Task: estimate the Boltzmann equation in r2SCAN+rVV10 result for BeSnSb2 in I-42d.
Answer: proportion of κL due to wave-like phonon tunnelling at 300 K (Boltzmann equation, r2SCAN) 0.41 %, ratio of κL in the most conductive direction to that in the least conductive at 300 K (Boltzmann transport, r²SCAN) 1.14, r2SCAN BTE phonon thermal conductivity κph in the direction of poorest heat conduction at 300 K 18.42 W/mK, mean phonon Γ/ω at 300 K (r2SCAN BTE) 0.46 %, κl,avg (300 K, phonon BTE, r2SCAN) 20.13 W/mK and orientationally averaged lattice contribution to the thermal conductivity for a crystallite size of 20 nm at 300 K (vdW-corrected r2SCAN) 2.57 W/mK

Q: What does Boltzmann equation in r2SCAN give for Sr3Al3Ge2SbO14 in P321?
A: The proportion of κL due to wave-like phonon tunnelling at 300 K (Boltzmann equation, r2SCAN) is 20.83 %, the ratio of κL in the most conductive direction to that in the least conductive at 300 K (Boltzmann transport, r²SCAN) is 1.49, the r2SCAN BTE phonon thermal conductivity κph in the direction of poorest heat conduction at 300 K is 2.05 W/mK, the mean fractional phonon linewidth ⟨Γ/ω⟩ at T = 300 K from r²SCAN is 2.3 % and the κl,avg (300 K, phonon BTE, r2SCAN) is 2.39 W/mK.